fcc Ir in Fm-3m was studied in PBEsol, where its electronic mean free path at room temperature equals 9.090 nm.
V in No. 229 was studied in PBEsol, where its electronic mean free path at room temperature equals 1.529 nm.
WNbMo₂ in No. 225 (same cell size and shape as TaNbMo₂) was studied in r2SCAN, where its electronic mean free path at room temperature equals 15.52 nm.
Within PBEsol, Pt is found to have an electronic mean free path at room temperature of 5.826 nm.